Q: What does r²SCAN+rVV10 give for a sheet of BiSb3SeTe5 (Cm) (2 layers)?
A: The ionisation energy is 4.86 eV.

Q: What does PBE+D3 give for a cristobalite-type boron arsenate(1 0 0) slab (9.0 Å film)?
A: The ionisation energy is 8.50 eV.

Q: What does r²SCAN give for the (100) surface of In5P3Sb2 (I-4m2) (8.7 Å film)?
A: The ionisation energy is 4.87 eV.

Task: estimate the LDA result for a 2D form of monoclinic W₂Se₃S (Cm, No. 8) (2 layers) (remark: doubtful).
Answer: ionisation energy 5.23 eV

Q: What does GGA-PBEsol give for the (11-20) surface of B2CS (R3m) (5.8 Å film)?
A: The ionisation energy is 4.70 eV.

Q: What does GGA-PBE give for a 2D form of MoW₃S₈?
A: The ionisation energy is 5.79 eV.

Task: estimate the rSCAN result for an orthorhombic RbC₂N₃(0 1 0) slab (Pbcm, No. 57) (9.8 Å film).
Answer: ionisation energy 6.49 eV

Q: What does GGA-PBEsol give for a monoclinic SnGeTe₂(0 1 0) slab (Cm, No. 8) (4.3 Å film)?
A: The ionisation energy is 4.42 eV.

Task: estimate the LDA result for a sheet of GeCrTe3 (R-3) (2 layers).
Answer: ionisation energy 5.19 eV

Q: What does PW91 give for a trigonal In₂GaSbAs₂(11-20) slab (P3m1, No. 156) (8.6 Å film)?
A: The ionisation energy is 4.71 eV.

Q: What does LDA give for a 2D form of trigonal WSSe (P-3m1, No. 164) (1 layer) (remark: doubtful)?
A: The ionisation energy is 5.74 eV.

Q: What does HSE06@PBE give for a 2D form of tetragonal germanium disulphide (P4₂/nmc, No. 137) (3 layers)?
A: The ionisation energy is 6.35 eV.

Q: What does HSE06@PBE give for a rhombohedral diindium trisulfide(0001) slab (R-3c, No. 167) (11.9 Å film)?
A: The ionisation energy is 7.38 eV.

Task: estimate the HSE result for a 2D form of orthorhombic boron monoarsenide (Fmm2, No. 42) (4 layers).
Answer: ionisation energy 4.88 eV

Task: estimate the r²SCAN+D3(BJ) result for a sheet of HfPtS4 (C2/m) (1 layer).
Answer: ionisation energy 6.36 eV

Task: estimate the HSE06@PBE result for the (100) surface of HfGeO4 (Cmmm) (9.8 Å film).
Answer: ionisation energy 9.01 eV

Task: estimate the GGA-PBEsol result for a monoclinic Sc₃In₂N₅(1 0 0) slab (C2/m, No. 12) (14.0 Å film).
Answer: ionisation energy 3.84 eV

Q: What does GGA-PBEsol give for a rhombohedral CaInAlO₄(11-20) slab (R3m, No. 160) (6.8 Å film)?
A: The ionisation energy is 5.22 eV.

Task: estimate the r²SCAN+rVV10 result for a 2D form of rhombohedral SnSb₂Te₄ (R-3m, No. 166) (1 layer).
Answer: ionisation energy 4.97 eV

Q: What does r²SCAN give for a rhombohedral germanium(II) telluride(11-20) slab (8.4 Å film)?
A: The ionisation energy is 4.92 eV.

Task: estimate the GGA-PBEsol result for a rhombohedral GaAlP₂(11-20) slab (R3m, No. 160) (3.9 Å film).
Answer: ionisation energy 5.81 eV

Q: What does WC give for the (11-20) surface of AlBNP (P3m1) (9.5 Å film)?
A: The ionisation energy is 5.08 eV.

Q: What does GGA-PBEsol give for a neutral vacancy on the B sublattice in a sheet of boron nitride (under +1.6% of biaxial strain in its plane, 32-atom cell)?
A: The ionisation energy is 6.03 eV.

Task: estimate the GGA-PBE result for O-site F (site 1 of 3) in a sheet of PAsO₄ (1 in 16) (remark: doubtful).
Answer: ionisation energy 5.66 eV

Task: estimate the r²SCAN result for the (110) surface of gamma-CuI (F-43m) (18.9 Å film).
Answer: ionisation energy 4.80 eV
In experiments on CuI (F-43m), the ionisation energy is 6 eV (photoemission threshold).

Task: estimate the PBE0@PBE result for a 2D form of 4H-gallium monoselenide (3 layers).
Answer: ionisation energy 6.04 eV
When GaSe (phase not stated) is measured, the ionisation energy is 5.4 eV.

Q: What does GGA-PBEsol give for a tetragonal ScAlN₂(1 1 0) slab (P4/mmm, No. 123) (4.3 Å film)?
A: The ionisation energy is 3.55 eV.

Q: What does PBEsol+D3(BJ) give for a rock-salt rubidium fluoride(0 0 1) slab (Fm-3m, No. 225) (14.0 Å film)?
A: The ionisation energy is 5.42 eV.

Task: estimate the HSE result for a tetragonal GaAl₄As₅(1 0 0) slab (I-4, No. 82) (4.5 Å film) (remark: doubtful: the step to a band edge, which was taken from another method's bands, may not hold here).
Answer: ionisation energy 5.01 eV

Q: What does LDA give for a zinc metagermanate ilmenite(11-20) slab (5.0 Å film)?
A: The ionisation energy is 7.37 eV.

Q: What does GGA-PBEsol give for a gallium monoarsenide(1 1 0) slab (18.4 Å film)?
A: The ionisation energy is 4.85 eV.
In experiments on it, the ionisation energy is 5.56 eV (single crystal, (110) face, cleaved surface, photoelectric yield).

Task: estimate the GGA-PBEsol result for an orthorhombic RbNaLi₂O₂(1 0 0) slab (Pmn2₁, No. 31) (5.2 Å film).
Answer: ionisation energy 2.74 eV